Simulation summary

Task: estimate the PBEsol result for Ca4Cu3Al (Pmm2).
Answer: density of states within about 0.4 eV of the Fermi level 0.665 states/eV per atom

Task: estimate the HSE06 result for a cadmium atom occupying a tin lattice site (Cd_Sn) (site 1 of 2) in Ag1 Pd12 Sn3 (#123) (sublattice concentration 1/6).
Answer: density of states within about 0.4 eV of the Fermi level 0.459 states/eV per atom